Calculated properties

Compound	Symmetry	System	Method	Remark	Result
the gas-phase dissociation CH3⁺ → CH2 + H⁺	-	-	ωB97M-V//ωB97X-D3(BJ)	not checked against measurements	0 K dissociation energy 8.43 eV
gaseous MoF2(NH2)⁻	-	triplet, anion of: amidodifluoromolybdenum	B2GP-PLYP-D3(BJ)//ωB97X-D3(BJ)	a ground state's spin is unsure; spin-contaminated	change in electronic energy from triplet to quintet 0.11 eV
amorphous indium gallium zinc oxide with an atomic ratio of In:Ga:Zn = 5:1:3	-	O atom (neighbours Ga at 1.87 Å (which has 4 O), Zn at 1.98 Å (4 O), In at 2.14 Å (5 O), Zn at 2.31 Å (4 O)), undefected host, quenched structure no. 4, broadening width 1 eV, energies corrected to reproduce the experimental peak in ZnO	LAK with a full core hole on r2SCAN geometries	such values missed their lab check; a learned potential made the glass	leading-edge position of the O K-edge XAS at σ_abs = 0.25 Mb 532.14 eV; spectral centroid Ec of the oxygen K-edge absorption in the range 528 to 548 eV 538.33 eV; location of the 1st of 2 maxima in the O K-edge absorption cross-section 534.9 eV; position of the 2nd of 2 oxygen K-edge absorption peaks 543.4 eV
a-In₂O₃	-	O atom (neighbours In at 2.05 Å (which has 4 O), In at 2.12 Å (6 O), In at 2.20 Å (5 O); 2.12 Å from the defect) at an O vacancy (charge +2; the missing O was bonded to 4 In; nearest metals In at 2.2 Å, In at 2.5 Å, In at 2.9 Å, In at 3.0 Å and In at 3.6 Å), broadening width 1 eV, energies corrected to reproduce the experimental peak in ZnO	r2SCAN with half a core hole	not checked against measurements; a learned potential made the glass	oxygen K-edge photoabsorption cross section at peak 1 of 2 1.26 Mb; X-ray absorption cross-section σ at the 2nd of 2 O K-edge peaks 0.80 Mb
a-InGaZnO₄	-	12 O atoms (those within 4 Å of the defect) at an O vacancy holding one H (charge +1; as H on metal; the missing O was bonded to 1 In and 3 Zn; nearest metals Zn at 1.9 Å, Zn at 2.0 Å, In at 2.0 Å, Zn at 2.8 Å and Zn at 3.3 Å)	DFT (r2SCAN)	not checked against measurements; a learned potential made the glass; includes a lasting rearrangement of the glass; without the cell's charged background, about 0.2 eV higher per unit of positive charge	initial-state contribution to the mean oxygen 1s binding-energy shift from the same atoms in the absence of the defect 0.04 eV
non-crystalline Ga-Zn oxide of metal composition Ga:Zn = 2:1	-	O atom (bonded to 2 Ga and 1 Zn; 3.79 Å from the defect) at interstitial H (charge +1; as a hydroxyl; nearest metals Ga at 2.4 Å, Ga at 2.5 Å, Zn at 2.8 Å, Zn at 2.9 Å and Zn at 3.3 Å)	DFT (r2SCAN)	not checked against measurements; a learned potential made the glass; includes a lasting rearrangement of the glass; without the cell's charged background, about 0.2 eV higher per unit of positive charge; with the core hole its sign may differ	O 1s binding energy shift in the initial-state approximation, relative to the O mean in the pristine film -0.30 eV; initial-state ΔBE(O 1s) vs. the same atom without the defect 0.25 eV
methylated amorphous SiO2 (a model of SiOCH), with 2.8 Si-CH3 and 1.4 OH per nm²	-	RuO4 adsorbed on a full inhibitor layer of butyltrihydroxysilane (bound by Si(nBu)(OH)3 → SiC4H11O3* + H*; 2.8 per nm²), less one molecule per cell,, 1.45 nm² cell, gas at 10 Pa	transition-state theory on HSE06-D3(BJ)//r2SCAN+rVV10	not checked against measurements; one patch of a glass that a learned potential made; the slab may have a lower form; with estimated vibrations	log10(θ) at adsorption-desorption equilibrium for the intact molecule, 250 °C, reactions ignored -4.3
amorphous In-Ga-Zn oxide (In:Ga:Zn = 5:1:6)	-	O atom (bonded to 1 In and 3 Zn; 3.10 Å from the defect) at an O vacancy holding one H (charge +1; as H on metal; the missing O was bonded to 2 In and 2 Zn; nearest metals Zn at 2.2 Å, In at 2.2 Å, Zn at 2.6 Å, Zn at 2.6 Å and In at 2.7 Å)	DFT (r2SCAN)	not checked against measurements; a learned potential made the glass; without the cell's charged background, about 0.2 eV higher per unit of positive charge; with the core hole its sign may differ	O 1s binding energy shift in the initial-state approximation, relative to the O mean in the pristine film 0.33 eV; initial-state ΔBE(O 1s) vs. the same atom without the defect 0.04 eV
gas-phase ion-pair dissociation e⁻ + C₂F₃Br → CFBrCF⁺ (rearranged) + F⁻ + e⁻	-	parent molecule: bromotrifluoroethylene	CCSD(T)//ωB97X-D3(BJ)	not checked against measurements; a ground state's spin is unsure	0 K thermochemical threshold energy 11.59 eV
diamond cubic silicon	-	C on a lattice site complexed with Zn on a lattice site, charge 0, spin 1, about C3v symmetry, nucleus: Si with 3 Si at 2.35 Å and 1 Zn at 2.55 Å, with the most spin, mean of 3 alike	DD-PBE0 on HSE06 geometries	the isotropic part lacks core polarization	isotropic HFCC of ²⁹Si -48.4 MHz; anisotropic ²⁹Si hyperfine constant b (A∥ = a + 2b) -14.0 MHz
amorphous In-Zn oxide (In:Zn = 1:3)	-	O atom (neighbours Zn at 1.95 Å (which has 5 O), Zn at 1.96 Å (4 O), Zn at 1.97 Å (5 O), Zn at 1.97 Å (4 O)), defect-free, quenched sample 2, 1 eV broadening, energy scale calibrated to ZnO's measured peak	r2SCAN with a full core hole	such values missed their lab check; a learned potential made the glass	leading-edge position of the O K-edge XAS at σ_abs = 0.25 Mb 532.26 eV; spectral centroid Ec of the oxygen K-edge absorption in the range 528 to 548 eV 538.75 eV; location of the 1st of 3 maxima in the O K-edge absorption cross-section 534.8 eV; position of the 2nd of 3 oxygen K-edge absorption peaks 537.3 eV; O K-edge absorption peak energy (3rd of 3 peaks) 543.7 eV
amorphous Si₃N₄ film surface with NH₂ and NH site densities of 4.3 and 4.3 nm⁻², respectively	-	reaction N-H* + Ru(EtCp)2 → N-Ru(EtCp)* + EtCpH (Ru(EtCp)2 = bis(ethylcyclopentadienyl)ruthenium) at a full inhibitor layer of butylamine (bound by BuNH2 → C4H11N*; 1.7 per nm²), cell footprint 1.16 nm², gas pressure set to 10 Pa	transition-state theory on HSE06-D3(BJ)//r2SCAN+rVV10	not checked against measurements; an unconfirmed saddle; its edge-sharing tetrahedra may be unusually reactive; one patch of a glass that a learned potential made; the slab has a lower form; with estimated vibrations	log10 of net reaction events per site per second at 150 °C, disregarding competing reactions -20.7; log10 of net reaction events per site per second at 250 °C, disregarding competing reactions -17.0; log10 of net reaction events per site per second at 350 °C, disregarding competing reactions -14.5
bare (110) face of tungsten	-	reaction [C2H5O]* + HfI4 → I* + [C2H5O]HfI3 at a full inhibitor layer of ethanol (bound by EtOH → C2H5O* + ½ H2; 6.7 per nm²), less one molecule per cell,, cell footprint 1.48 nm², gas pressure set to 10 Pa	transition-state theory on r2SCAN+rVV10	not checked against measurements; a lower path may exist; from a constrained structure, not a true saddle; the reference layer relaxed to a lower form; the separated products may be too high; the top may be a constrained point on the way into the layer; with estimated vibrations	log10 of net reaction events per site per second at 150 °C, disregarding competing reactions -15.2; log10 of net reaction events per site per second at 250 °C, disregarding competing reactions -12.5; log10 of net reaction events per site per second at 350 °C, disregarding competing reactions -10.7
cubic gallium(III) arsenide	-	Si atom occupying a Ga lattice site complexed with an As vacancy defect, charge state 0	DFT (r2SCAN)	such values missed their lab check; one k-point can split like atoms by about 0.3 eV	As 3d core-electron binding energy shift ΔCEBE referenced to defect-free bulk (initial-state model, mean of 3 atoms at a distance of 3.1 Å from the defect centre) 0.06 eV; As 3d core-electron binding energy shift ΔCEBE referenced to defect-free bulk (initial-state model, mean of 2 atoms at a distance of 3.9 Å from the defect centre) 0.04 eV; initial-state ΔEB(As 3d) w.r.t. perfect crystal (avg. of 2 atoms at r = 4.1 Å from defect center, lower-valued of 2 site types at this r) -0.09 eV; initial-state As 3d core-level binding energy shift relative to the pristine crystal, averaged over 2 atoms at 4.1 Å from the defect center (higher value of 2 inequivalent site types at that distance) 0.20 eV; initial-state As 3d core-level shift ΔEB with respect to the perfect crystal for the atom at 5.0 Å from the defect centre 0.19 eV
nickel monoaluminide	Pm-3m	vacancy-mediated Pt diffusion, substitutional on the Ni site, paired with a Ni vacancy, chemical potentials limited by the elemental phases or spontaneous vacancy formation, competing compounds neglected	RPBE on r2SCAN geometries	the same calculation in r2SCAN missed its lab check; diffusion in real samples may be far faster	Q with thermal equilibrium vacancies (Ni-rich limit) 3.57 eV; Q with thermal equilibrium vacancies (Al-rich limit) 2.53 eV
polar Pca2₁ phase of Hf₀.₅Zr₀.₅O₂ with 3.12 cat.% Ca and compensating vacancies on 1.56% of O sites	-	on a (111) polar-phase template at -2% epitaxial strain, in its own energetically favored orientation, one Zr₁₆Hf₁₅CaO₆₃ quasirandom configuration	DFT (r2SCAN)	not checked against measurements	energy relative to the polar orthorhombic Pca2_1 film 0.0 meV per formula unit
an O vacancy near the interface of amorphous HfO2 on amorphous InGaZnO4	-	4.1 Å into the amorphous InGaZnO4 from interface 2, at a site bonded to 1 Ga + 3 In	hybrid DFT (HSE06)	one site in one model	net spin magnetic moment in charge state +1 1 Bohr magnetons; shortest Ga-In distance across the vacancy in charge state +1 3.15 Å; largest Hirshfeld-projected spin on any one atom, an In atom, charge state +1 0.19 Bohr magnetons
the gas-phase dissociation MoOF2⁺ → MoOF + F⁺	-	-	ωB97M-V//ωB97X-D3(BJ)	not checked against measurements	0 K dissociation energy 13.40 eV
bare RuAl(110) surface	-	Cl atom (bonded to S, and to Ru of the surface) of intact adsorbed SOCl2, adsorption density 1.00 nm⁻²	PBEsol ΔSCF on r2SCAN+rVV10 geometries	its lab check passed, but had no case like this; partly dissociated, with a bond stretched by over 18%; at best metastable, as a reacted form is lower	Cl 2p3/2 core-electron binding energy (CEBE) from EF on a scale anchored to one measured line 198.13 eV
body-centered cubic niobium metal	-	Cu on a lattice site complexed with a single vacancy, most stable configuration on the diffusion path	RPBE	the same calculation in PBEsol missed its lab check	lowest principal elastic dipole moment (positive sign: defect expands the lattice) -14.5 eV; second-largest principal component of the elastic dipole tensor (positive if the defect expands the lattice) -14.5 eV; largest principal value of the elastic dipole tensor (positive for lattice expansion) -12.2 eV
indium adatom on molybdenum (110)	-	-	transition-state theory on r2SCAN+rVV10	this method missed its lab check on barriers	site-to-site jump frequency per path along the easiest direction at 25 °C 2.6e+07 s⁻¹; site-to-site jump frequency per path along the easiest direction at 100 °C 2.4e+08 s⁻¹; site-to-site jump frequency per path along the easiest direction at 250 °C 3.2e+09 s⁻¹; site-to-site jump frequency per path along the easiest direction at 400 °C 1.3e+10 s⁻¹
elemental silver	Fm-3m	atomic chlorine adsorbed on the (111) surface, Cl in an hcp site at the close-packed B-type step (triangular microfacet) of unreconstructed vicinal (332), coordinated to 1 step-edge Ag and 2 terrace Ag, terrace width 13.2 Å, one Cl per 8.6 Å of step	DFT (PBEsol)	converged only to about 0.04 eV	work function change relative to the clean surface 0.30 eV
amorphous indium gallium zinc oxide with an atomic ratio of In:Ga:Zn = 10:1:1	-	105 O atoms, defect-free, melt-quenched sample 2	DFT (r2SCAN)	not checked against measurements; a learned potential made the glass	site-averaged O 1s binding energy shift ΔEB without final-state effects for the 10 atoms with a first coordination shell of 2 In and 1 Ga, relative to the overall O average 0.09 eV; site-averaged initial-state O 1s core-electron binding energy (CEBE) shift in the 2 In + 1 Ga + 1 Zn coordination environment (5 sites, zero at the mean of all O) 0.22 eV; initial-state ΔBE(O 1s), avg. of the 23 atoms bonded to 3 In vs. avg. of all O -0.25 eV; site-averaged O 1s binding energy shift ΔEB without final-state effects for the 10 atoms with a first coordination shell of 3 In and 1 Ga, relative to the overall O average 0.14 eV; site-averaged O 1s binding energy shift ΔEB without final-state effects for the 14 atoms with a first coordination shell of 3 In and 1 Zn, relative to the overall O average 0.10 eV; initial-state ΔBE(O 1s), avg. of the 38 atoms bonded to 4 In vs. avg. of all O 0.06 eV
non-crystalline Ga-Zn oxide of metal composition Ga:Zn = 1:1	-	O atom (of a hydroxyl; neighbours Ga at 1.86 Å (which has 4 O), Zn at 2.14 Å (5 O); H at 0.979 Å; 0.98 Å from the defect) at interstitial H (charge -1; as a hydroxyl; nearest metals Ga at 2.3 Å, Zn at 2.5 Å, Zn at 2.8 Å, Zn at 2.9 Å and Zn at 3.0 Å)	DFT (r2SCAN)	not checked against measurements; a learned potential made the glass; metals trap two of the electrons, and in HSE06 such forms are almost never as stable as charge +1; includes a lasting rearrangement of the glass; without the cell's charged background, about 0.2 eV higher per unit of positive charge; with the core hole its sign may differ	O 1s binding energy shift in the initial-state approximation, relative to the O mean in the pristine film 0.32 eV; initial-state ΔBE(O 1s) vs. the same atom without the defect 0.39 eV
gas-phase dissociation SiCpCl → SiCp + Cl	-	-	ωB97M-V//ωB97X-D3(BJ)	not checked against measurements	bond cleavage energy at 0 K 4.62 eV
the gas-phase dissociation EtNH2 → CH2NH2 + CH3	-	parent molecule: ethylamine	CCSD(T)//ωB97X-D3(BJ)	not checked against measurements	bond cleavage energy at 0 K 3.48 eV
CCHCH₂CCCH₂CH₂CHO(a) → CCHCH₂CCCH₂CH₂CO(a) + H(a) on the Ir(211) facet	-	-	non-spin-polarized r2SCAN+rVV10//rev-vdW-DF2 in VASP	the same calculation in rev-vdW-DF2 missed its lab check; these minima needn't be the lowest	forward activation energy from the local minimum immediately preceding the transition state 0.347 eV; barrier of the reverse reaction from the nearest minimum on the product side of the transition state 0.522 eV
monoclinic zirconium dioxide	-	interstitial Ti atom	hybrid DFT (HSE06)	a lower state may be missing; a charge may not be stable; this method missed its lab check	lower limit of the stable charge states -2 e
wurtzite AlN with Sc on 16.7% of the cation sites	-	(0001) film at +3% biaxial strain, one quasi-random Al40Sc8N48 cell	DFT-LDA	not checked against measurements	basal-plane static dielectric constant at fixed strain 9.43; c-axis static dielectric constant, strain-clamped 13.43
wurtzite AlN	P63mc	N on Al's site, charge +2, C3v symmetry	RPBE at r2SCAN's lattice	-	average distance between the defect N atom and 4 neighboring N atoms 1.567 Å
ring-opening step cyclo[CCCH₂CH₂CH(O)CH]* -> CCH₂CH₂CH(O)CHC* on the Ru(0001) surface	-	-	r2SCAN+rVV10//rev-vdW-DF2	not checked against measurements	reaction energy with each species adsorbed separately -1.04 eV
carbon adatom layer on the aluminum-terminated Al₃Ti(110) surface	-	cell cross-section 1.4 nm^2	rev-vdW-DF2	not checked against measurements; the surface itself rearranges	E_form per adsorbate (mean, 10.7 nm⁻², reference states CH₄(g), H₂(g)) 1.71 eV; E_form per adsorbate (mean, 12.1 nm⁻², reference states CH₄(g), H₂(g)) 1.71 eV; E_form per adsorbate (mean, 12.9 nm⁻², reference states CH₄(g), H₂(g)) 1.73 eV